When the (010) surface of Ag3Zn3Ga2 in C2/m (5.1 Å film) is calculated with r²SCAN, the workfunction is 4.12 eV.
When the (11-20) surface of Ni5Cu in P-6m2 (7.4 Å film) is calculated with r²SCAN, the workfunction is 4.25 eV.
We ran HSE on the (010) facet of IrRh2In3 in Cmmm, No. 65 (13.1 Å film) and found that its workfunction is 4.66 eV.
We ran PBEsol+SOC on the (101) facet of SmCo2Ge2 in I4/mmm, No. 139 (3.7 Å film) and found that its workfunction is 4.65 eV.
When the (101) surface of Ti6CBi2 in I4/mmm (14.5 Å film) is calculated with SOGGA, the workfunction is 3.90 eV.
When the (110) facet of HfPd2Ag in P4/mmm, No. 123 (7.2 Å film) is calculated with HSE12s, the workfunction is 4.33 eV.
We ran LDA on the (101) surface of Ti4VGe3 in I4/mcm (4.4 Å film) and found that its workfunction is 4.04 eV.
When the (100) facet of NpAsTe in P4/nmm, No. 129 (8.1 Å film) is calculated with GGA-PBEsol, the workfunction is 4.00 eV.
We ran BLYP on the (110) surface of Hf5In3 in P4/mmm (10.9 Å film) and found that its workfunction is 3.20 eV.
We ran GGA-PBEsol on the (001) facet of Ir2PtGe4 in C2/m, No. 12 (16.9 Å film) and found that its workfunction is 4.78 eV.
When a film, in (110) orientation, of LiNi2Si (about 10 Å thick, with Cd for the outermost Li) is calculated with HSE, the workfunction is 4.27 eV.
When the (11-20) surface of Hf2ZrTiN4 in R-3m (7.9 Å film) is calculated with r²SCAN, the workfunction is 3.28 eV.
When the (110) facet of RhPtNi2 in P4mm, No. 99 (5.7 Å film) is calculated with vdW-DF2, the workfunction is 5.09 eV.
When the (100) facet of ordered HgSe0.5Te0.5 in P-4m2, No. 115 (20.2 Å film) is calculated with GGA-PBEsol, the workfunction is 4.96 eV.
We ran HSE on the (001) facet of Au3In2Bi2 in C2/m, No. 12 (11.5 Å film) and found that its workfunction is 3.92 eV.
When a bismuth dopant on a platinum site (site 4 of 4) in a sheet of ordered PtS0.75Se1.25 (25% Bi) is calculated with LDA (remark: doubtful), the workfunction is 5.30 eV.
We ran HSE on the (10-10) facet of Y3NiCu2Al3 in P-62m, No. 189 (12.0 Å film) and found that its workfunction is 2.90 eV.
When the (100) facet of YRhBi2 in P4/nmm, No. 129 (4.5 Å film) is calculated with r²SCAN, the workfunction is 4.10 eV.
We ran r²SCAN on the (100) facet of BaAg3In in I4mm, No. 107 (7.5 Å film) and found that its workfunction is 3.52 eV.
We ran LDA on the (10-10) surface of Mg3TiRh4 in R-3m (3.8 Å film) and found that its workfunction is 3.79 eV.
When a film, in (001) orientation, of Mo (about 8 Å thick, with Fe for the outermost Mo) is calculated with HSE (remark: doubtful), the workfunction is 4.51 eV.
When the (0001) facet of Mo2Ru5 in R-3m, No. 166 (15.5 Å film) is calculated with GGA-PBEsol, the workfunction is 4.89 eV.
When a lead dopant on an arsenic site in a sheet of SnAsTe3 (1 in 7) is calculated with HSE (remark: doubtful: the cells may differ in a second way, such as a distortion that only some of them made, so their differences needn't come from the stated change), the workfunction is 5.03 eV.
When the (11-20) facet of BaRhAg2In4 in R-3m, No. 166 (9.2 Å film) is calculated with HSE, the workfunction is 3.64 eV.
When the (001) facet of CoNi5 in P2/m, No. 10 (18.0 Å film) is calculated with vdW-DF-cx, the workfunction is 5.03 eV.
We ran LDA on the (110) facet of ordered CoGa0.5Al0.5 in Fm-3m, No. 225 (10.0 Å film) and found that its workfunction is 5.12 eV.
When the (100) facet of BaCaSb in P4/nmm, No. 129 (4.9 Å film) is calculated with r²SCAN, the workfunction is 2.43 eV.
We ran r²SCAN on a (11-20) film of SrMgZn2Ge2 (about 9 Å thick (on the ordered crystal's own axes), with Cd for the outermost Zn) (remark: doubtful) and found that its workfunction is 3.36 eV.
When the (10-10) facet of PtNi3 in R-3m, No. 166 (4.5 Å film) is calculated with HSE, the workfunction is 4.56 eV.
When the (0001) facet of Au2AgZn4 in R-3m, No. 166 (6.9 Å film) is calculated with GGA-PBEsol (remark: doubtful), the workfunction is 4.22 eV.
We ran LDA on the (001) facet of Ti5Se4 in I4/m, No. 87 (6.9 Å film) and found that its workfunction is 3.74 eV.
When the (100) facet of HfMn4As2 in P42/mnm, No. 136 (10.4 Å film) is calculated with r²SCAN (remark: doubtful), the workfunction is 4.49 eV.